[r²SCAN+rVV10] bare (1̄11) surface of monoclinic ZrO₂, reaction SiCl3* → SiCl2* + Cl* (further dissociation; following Si2Cl6 → SiCl3* + SiCl3*; the grafted Si is bonded to one O of the surface; SiCl3 = trichlorosilyl), 1.33 nm² cell (remark: the saddle covers only part of the step): net Bader charge of the reacting O atom at the saddle point = -1.41 e, net Bader charge of the reacting Zr atom at the saddle point = 2.65 e, net Bader charge of the reacting Si atom at the saddle point = 3.08 e, net Bader charge of the reacting Cl atom at the saddle point = -0.75 e
[DFT-LDA] gadolinium-doped HfO₂ in the polar Pca2_1 phase, Gd on 6.25% of cation sites with compensating V_O on 1.56% of O sites, (111) film at 0% biaxial strain, one quasi-random Hf30Gd2O63 cell, uniform polarization reversal with the polar and spacer layers swapping roles (remark: the same calculation in r2SCAN+rVV10 missed its lab check; real films switch at far lower fields): intrinsic coercive field from the maximum slope of the switching path, forward = 13.8 MV/cm, intrinsic coercive field from the maximum slope of the switching path, backward = 9.8 MV/cm
[r²SCAN+rVV10] Ge(110) surface with each topmost Ge atom bonded to one F atom, etch step (*Ge)GeF3 + H2O(g) → *GeH + GeF3(OH)(g) (H2O breaking the last Ge-Ge back bond; once the site has reacted with 2 F2), 1.36 nm² cell: ΔZPE for reactant adsorption = 0.13 eV
[r²SCAN molecular dynamics] clean W(110) surface, one impact of a neutral 5 eV F atom, incident along the normal, on a line that passes 0.87 Å from W at the top and 0.84 Å from W 2.1 Å below the top, slab at 0 K, depths below the host's highest atom, negative above it (remark: one trajectory, not a mean): increase in potential energy at t = 1.1 fs = -1.97 eV, increase in potential energy at t = 8.3 fs = -3.30 eV, increase in potential energy at t = 15 fs = -4.29 eV, increase in potential energy at t = 22.4 fs = 2.43 eV, increase in potential energy at t = 23.7 fs = 2.14 eV, increase in potential energy at t = 32 fs = -4.42 eV
[r²SCAN on r²SCAN+rVV10 geometries] amorphous SiO2 with 4.1 OH per nm², O atom (bonded to C and Hf; one of 4 alike) of intact adsorbed Hf(OEt)4, coverage 0.34 per nm² (remark: one small patch, and a learned potential made the glass; the surface is metastable, as it has a lower form; at best metastable, as a reacted form is lower): atoms-in-molecules (AIM) charge on O in the ground state = -1.23 e, Bader charge of O with the core hole (hole charge included) = -0.70 e, adsorbate Bader electron gain in the core-hole state (overstates charge transfer) = 0.07, peak-to-peak variation of the initial-state oxygen 1s shift among like atoms = 0.27 eV
[rev-vdW-DF2] N2O adsorbed on Rh(111) precovered with 2.5 Me-amd per nm², 1.57 nm² cell, Me-amd: N,N'-dimethylacetamidinate: sum of net atomic Bader charges over the adsorbate = -0.81 e, adsorption-induced work function change = 0.24 eV, highest harmonic vibrational frequency of the adsorbate = 1501 cm-1
[HSE06 ΔSCF on r²SCAN+rVV10 geometries] unfunctionalized (0001) face of hexagonal La₂O₃, C atom (in CHO2; bonded to H and 2 O) of reacted HCOOH (split into CHO2 (on La) and H (on O)), coverage 0.83 per nm² (remark: not checked against measurements; other products may be lower; a little less sure, as it converged slowly): C 1s core-electron binding energy shift (ΔCEBE) from C attached to H and 2 O in gaseous HCOOH = -2.60 eV
[optB86b-vdW on r²SCAN geometries] zirconium diboride [P6/mmm, No. 191], Au solute, rich limits set by the pure elements or spontaneous vacancies, ignoring other compounds (remark: not checked against measurements; may not be converged with the cell's size; this route is in doubt): activation energy for interstitial diffusion at equilibrium under Zr-rich conditions, referenced to the most stable site = 10.30 eV, activation energy for interstitial diffusion at equilibrium under B-rich conditions, referenced to the most stable site = 10.20 eV
[HSE06-D3(BJ)//r²SCAN+rVV10] hydrogen-passivated Si(100)-2×1 surface with one H bonded to each dimer Si atom, reaction Si-H* + Zr(MeCp)2Me(OMe) → Si-Zr(MeCp)2(OMe)* + CH4 (ligand exchange on a hydrogen-ended surface), 1.18 nm² cell (remark: its k-points omit Γ, so the gap may be too wide): theoretical gap between the highest occupied and lowest unoccupied levels of the unreacted thin slab (surface states included) = 2.12 eV, vacuum-aligned highest occupied eigenvalue of the initial slab = -5.50 eV, slab LUMO energy relative to vacuum before the reaction step = -3.38 eV, theoretical band gap of the thin slab after the reaction step (surface states included, any gas-phase product removed) = 2.10 eV, E_HOMO − E_vac of the slab after the reaction step with any gaseous product removed = -4.26 eV, slab ε_LUMO referenced to the vacuum level (after the step, any evolved gas removed) = -2.16 eV
[r2SCAN meta-GGA] amorphous In-Ga-Zn-O (In:Ga:Zn = 1:3:6), 42 Zn atoms, defect-free, quenched sample 5 (remark: not checked against measurements; a learned potential made the glass): initial-state Zn 1s XPS shift (std. dev. over atoms) = 0.24 eV, min. Zn 1s ΔE_B (initial state, vs. mean) = -0.50 eV, maximum initial-state Zn 1s binding-energy shift relative to the mean over these atoms = 0.69 eV
[HSE06 on r²SCAN geometries] a-InZnO (In:Zn = 1:3), Zn atom (bonded to 4 O at 1.94 to 2.02 Å), defect-free, quenched sample 6 (remark: such values missed their lab check; a learned potential made the glass): nuclear quadrupole coupling constant C_Q of ⁶⁷Zn = -13.4 MHz
[r²SCAN+rVV10 on rev-vdW-DF2 geometries] bare monoclinic HfO2(001), ordered monolayer of the carboxylic acid C7H5F9O2 (R-COOH → RCOO* + H*, R = 1H,1H,2H,2H-perfluorohexyl, H* on a surface anion) (remark: not checked against measurements; the surface may rebuild to a lower form; a small difference, which magnifies errors; at one density or more, includes a rearrangement of the surface): differential reaction energy per molecule from 1.90 to 2.53 molecules/nm² (negative = favorable) = -2.9 eV, differential reaction energy per molecule from 2.53 to 3.79 molecules/nm² (negative = favorable) = -2.6 eV